First-principles data

At the DFT (r2SCAN) level, Tl4HgZn5Te8 in C2 shows an elastic shear modulus of 17 GPa and an E of 43 GPa.
According to DFT (r2SCAN), CaCu5-type Cu5Y has an elastic shear modulus of 49 GPa and an E of 130 GPa.
At the DFT (r2SCAN) level, HfN4SnZn2 in #7 shows an elastic shear modulus of 60 GPa and an E of 159 GPa.
According to r²SCAN+rVV10, chalcopyrite BeN2Sn has an elastic shear modulus of 101 GPa and an E of 254 GPa.
At the DFT (r2SCAN) level, Te8Se in C2 shows an elastic shear modulus of 10 GPa and an E of 24 GPa.
According to DFT (r2SCAN), Ag2Au in #71 has an elastic shear modulus of 30 GPa and an E of 83 GPa.
In experiments on CSi (α, P63mc), the shear modulus is 177 GPa (ceramic, sintered). In experiments on CSi (α, hexagonal, P63mc), the Young's modulus is 480 GPa. At the DFT (r2SCAN) level, 27R-CSi shows an elastic shear modulus of 202 GPa and an E of 468 GPa.
According to r²SCAN+U, Ir2WO6 in P321 has an elastic shear modulus of 100 GPa and an E of 265 GPa.
At the DFT (r2SCAN) level, Al2AsGe4Y3Zn2 in #10 shows an elastic shear modulus of 51 GPa and an E of 127 GPa.
At the DFT (PBEsol) level, C3Mo2U2 in #12 shows an elastic shear modulus of 115 GPa and an E of 289 GPa.
According to r²SCAN+rVV10, Nb3SbTe13Ti3 in #160 has an elastic shear modulus of 65 GPa and an E of 158 GPa.
At the DFT (r2SCAN) level, K2Nb3O9Sn in #25 shows an elastic shear modulus of 85 GPa and an E of 213 GPa.
At the DFT (r2SCAN) level, NaCaAg4 in F-43m shows an elastic shear modulus of 21 GPa and an E of 55 GPa.
At the DFT (r2SCAN) level, IrO3Sr in #63 shows an elastic shear modulus of 84 GPa and an E of 217 GPa.
According to DFT (r2SCAN), Cu3Ag6Zn2Si2 in I-43m has an elastic shear modulus of 27 GPa and an E of 75 GPa.
According to DFT (r2SCAN), Li5NbO5 in #12 has an elastic shear modulus of 72 GPa and an E of 176 GPa.
According to DFT (r2SCAN), InPS4 in #82 has an elastic shear modulus of 13 GPa and an E of 33 GPa.
According to DFT (r2SCAN), AsCu2PS2 in #144 has an elastic shear modulus of 41 GPa and an E of 106 GPa.
According to r²SCAN+rVV10, As2CaGa2Ge2 in #166 has an elastic shear modulus of 48 GPa and an E of 117 GPa.
At the DFT (r2SCAN) level, AsMnNi in #216 shows an elastic shear modulus of 50 GPa and an E of 132 GPa.
In experiments on SeSn (Pnma), the shear modulus is 16 GPa (α) and the Young's modulus is 39 GPa (α). At the DFT (r2SCAN) level, orthorhombic SeSn in #62 shows an elastic shear modulus of 18 GPa and an E of 43 GPa.
At the DFT (r2SCAN) level, Hf2N2O19Sc4Si6 in #12 shows an elastic shear modulus of 82 GPa and an E of 213 GPa.
At the r²SCAN+rVV10 level, Ca2O8Ti3 in #166 shows an elastic shear modulus of 69 GPa and an E of 179 GPa.
According to DFT (r2SCAN), C16F3Li5 in #150 has an elastic shear modulus of 87 GPa and an E of 213 GPa.